Calculated properties

r²SCAN predicts that Zn3TeS2 (I212121) (+3% biaxial strain in the (001) plane) has a lowest zone-center optical phonon frequency (negative if imaginary) of 54.05 cm⁻¹. MACE-MPA-0 (machine-learned potential) predicts that SiSn (No. 186) has a lowest zone-center optical phonon frequency (negative if imaginary) of 26.54 cm⁻¹.